First-principles data

Crystal  Symmetry  Case  Functional  IP [eV]
CaLa2ThN4  I4/mmm  (100) face, 7.7 Å thick film  r²SCAN+D4  2.85
Ca4InSb  P4/mmm  (101) face, 8.6 Å thick film  r2SCAN  2.45